corundum-type gallium sesquioxide, Sb substitutional on Ga, 1×10²⁰ cm⁻³ of defects in the +2 charge state, neglecting phonon-carrier scattering
functional: HSE06 (partly with r²SCAN force constants) + T-matrix and Boltzmann transport
remark: the same calculation in r2SCAN missed its lab check on dopants that give free carriers; the defect's scattering is probably a little low
mean phonon-defect scattering rate from the force-constant change alone (1.5 THz): 0.60 ns⁻¹
mean phonon-defect scattering rate from the force-constant change alone (2 THz): 2.3 ns⁻¹
mean phonon-defect scattering rate from the force-constant change alone (3 THz): 17 ns⁻¹
mean phonon-defect scattering rate from the force-constant change alone (4 THz): 50 ns⁻¹
mean phonon-defect scattering rate from the force-constant change alone (6 THz): 39 ns⁻¹
mean phonon-defect scattering rate from the force-constant change alone (8 THz): 94 ns⁻¹

gaseous IrH(PF3)4, name: hydridotetrakis(trifluorophosphine)iridium
functional: binary-encounter-Bethe (BEB) theory on Hartree-Fock orbitals with an ωB97M-V threshold
remark: not checked against measurements; Hartree-Fock's electronic state may differ from DFT's
total electron-impact ionization cross section at 10 eV: 0.132 Å²
total electron-impact ionization cross section at 12 eV: 0.640 Å²
total electron-impact ionization cross section at 15 eV: 1.62 Å²
total electron-impact ionization cross section at 20 eV: 3.84 Å²
total electron-impact ionization cross section at 30 eV: 10.9 Å²
total electron-impact ionization cross section at 50 eV: 19.1 Å²

Ti(N(CH3)2)2(HCl)(NH) adsorbed on N/Ti-terminated TiN(100)
functional: RPBE//rev-vdW-DF2
remark: the same calculation in rev-vdW-DF2 missed its lab check
formation energy (against Ti(s), CH4(g), NH3(g), HCl(g) and H2(g)): 3.44 eV

activated complex through which SiHCl₃ and Si₂H₆ exchange ligands in the gas phase to form SiH₂Cl₂ and SiH₃SiH₂Cl, reaction path with spin multiplicity 1
functional: ωB97X-D3(BJ)
magnitude of the imaginary frequency: 226 cm-1
Si-Si distance (additional bond between the two reactants): 2.96 Å
Si-Si Mayer bond order (additional bond between the two reactants): 0.19
total Hirshfeld charge on the first reactant's atoms: -0.10 e

adjacent top–bottom S vacancy pair in free-standing monolayer 1T-SnS₂
functional: dielectric-dependent range-separated hybrid r²SCAN
remark: such values missed their lab check
transition level above valence band (+2/+1): 1.16 eV
transition level below conduction band (+2/+1): 2.42 eV
transition level relative to the vacuum level (+2/+1): -6.86 eV
transition level above valence band (+1/0): 1.79 eV
transition level below conduction band (+1/0): 1.80 eV
transition level relative to the vacuum level (+1/0): -6.24 eV

amorphous oxide of In and Ga in the atomic ratio 3:1, Ga atom (bonded to 5 O; 2.68 Å from the defect) at an O vacancy (charge 0; the missing O was bonded to 1 In and 2 Ga; nearest metals Ga at 2.0 Å, In at 2.0 Å, Ga at 2.7 Å, Ga at 3.2 Å and In at 3.5 Å)
functional: r2SCAN meta-GGA
remark: such values missed their lab check; a learned potential made the glass
quadrupole coupling C_Q of ⁷¹Ga: 34.2 MHz
field-gradient asymmetry η: 0.33

NiAl in Pm-3m, Ag on Ni's site
functional: RPBE
remark: not checked against measurements
formation energy relative to that of Ag's most stable site (extreme Ni-rich limit, where a native defect costs no energy): 1.02 eV
formation energy relative to that of Ag's most stable site (extreme Al-rich limit, where a native defect costs no energy): 0.00 eV
formation energy relative to that of Ag's most stable site (chemical potentials midway between their two extremes): 0.12 eV

bare W(110), reaction [C2H3O2]* + WCl5 → Cl* + [C2H3O2]WCl4* at a full inhibitor layer of acetic acid (bound by AcOH → C2H3O2* + ½ H2; 7.4 per nm²), less one molecule per cell,, 1.48 nm² cell, gas at 10 Pa
functional: transition-state theory on optB88-vdW//r²SCAN+rVV10
remark: not checked against measurements; a structure isn't fully relaxed; an upper limit; each molecule is taken to wait as the bound ion; from a constrained structure, not a true saddle; the adsorbed precursor is ionized, so this holds only at about one per cell; the final products' energy is unknown; the true top may be higher; with estimated vibrations
log10 of the net rate per site in s⁻¹, ignoring competing reactions (250 °C): -9.7
log10 of the net rate per site in s⁻¹, ignoring competing reactions (400 °C): -7.6
log10 of the net rate per site in s⁻¹, ignoring competing reactions (550 °C): -6.2

gas-phase dissociative ionization e⁻ + In(allyl)Me → In(allyl)⁺ + CH3 + 2 e⁻
functional: PBE0-D3(BJ)//ωB97X-D3(BJ)
remark: not checked against measurements
thermochemical threshold energy at 0 K: 7.66 eV

alpha-aluminum(III) oxide, interstitial H, net spin moment: 0 μB for charge +1, 1 μB for charge 0
functional: HISS
remark: one charge is never the lowest (negative U); one vibration describes it poorly; from an extrapolated curve; such barriers missed their lab check, and real ones can be far lower
classical capture barrier from the configuration-coordinate curves (electron capture at charge +1): 0.41 eV
Marcus capture barrier (electron capture at charge +1): 0.21 eV

homonuclear pair of neutral neon atoms in isolation, pair potential normalized to the Coulomb repulsion of the bare nuclei, lowest electronic state obtained
functional: scalar-relativistic r²SCAN
remark: this method missed its lab check on noble gases' repulsion below 80 eV
screening function (0.1 Å apart): 0.531
screening function (0.125 Å apart): 0.466
screening function (0.15 Å apart): 0.413
screening function (0.2 Å apart): 0.333
screening function (0.25 Å apart): 0.273
screening function (0.3 Å apart): 0.221

gas-phase dissociative electron attachment e⁻ + Si(OH)2(OEt)2 → Si(OH)(OEt)2 + OH⁻
functional: r²SCAN-D4//ωB97X-D3(BJ)
remark: not checked against measurements
thermochemical threshold energy at 0 K: 4.01 eV

interstitial O₂ molecule in amorphous In-Ga-Zn oxide (In:Ga:Zn = 2:1:2), located by a void, where at net charge 0 it sits as triplet molecular O₂, one end forming a 2.36 Å Zn–O bond and the other O free of metal bonds
functional: r2SCAN meta-GGA
remark: a learned potential made the glass; not checked against measurements, and a related check on crystals missed; one site in one model
transition level below conduction band (0/-2): 0.03 eV

amorphous mixed oxide of indium, gallium and zinc in the atomic proportions 3:1:1, O atom (bonded to 1 In and 2 Ga; 3.05 Å from the defect) at an O vacancy (charge 0; the missing O was bonded to 3 In; nearest metals In at 1.7 Å, In at 1.8 Å, In at 2.2 Å, In at 3.2 Å and Ga at 3.6 Å)
functional: HSE06 on r²SCAN geometries
remark: such values missed their lab check; a learned potential made the glass
quadrupole coupling C_Q of ¹⁷O: 3.75 MHz

one Ag atom on free-standing monolayer 1T-HfS2 with one S vacancy in the upper face, where it lands from above, in a periodic sheet of 47 atoms
functional: r²SCAN+rVV10
remark: the spin state depends on the k-mesh
highest filled level relative to the vacuum (on the atom's side): -4.98 eV
lowest empty level relative to the vacuum (on the atom's side): -4.86 eV

H-terminated Si₀.₅Ge₀.₅(100)-(2×1) with one H per dimer atom, etch step (*GeH)(*Si)2SiH + HF(g) → (*Si)2SiHF + *GeH2 (HF breaking the Si-Ge dimer bond), scission of the 2.46 Å bond at the Si center initially coordinated by one H (1.49 Å), two Si (2.35, 2.36 Å) and one Ge (2.46 Å), 1.22 nm² cell
functional: transition-state theory on r²SCAN+rVV10
remark: this method missed its lab check on barriers; one random arrangement of the alloy
log10 of the rate of crossing the barrier in s⁻¹ (from the gas at 1 Torr, per free site, 25 °C): -16.6
log10 of the rate of crossing the barrier in s⁻¹ (from the gas at 1 Torr, per free site, 250 °C): -8.0
log10 of the rate of crossing the barrier in s⁻¹ (from the gas at 1 Torr, per free site, 600 °C): -3.3
log10 of the rate constant of crossing the barrier in s⁻¹ (from the adsorbed state, 25 °C): -10.6
log10 of the rate constant of crossing the barrier in s⁻¹ (from the adsorbed state, 250 °C): -0.9